Computed values

orthorhombic MnFePtNi in Pmmm, no. 47, -2.4% (001) biaxial strain
functional: LDA
average volume per atom: 11.5 Å^3/atom

rhombohedral GaVC2 in R3m, no. 160
functional: PET-MAD-S 1.6 (machine-learned potential)
average volume per atom: 12.0 Å^3/atom

monoclinic CuCo2AlO4 in C2/m, no. 12, 6 GPa
functional: PET-OMAD-S (machine-learned potential)
average volume per atom: 9.5 Å^3/atom

InGa3N4 in P-4m2, +2.4% biaxial strain in the (001) plane
functional: GFN1-xTB (tight binding)
average volume per atom: 14.2 Å^3/atom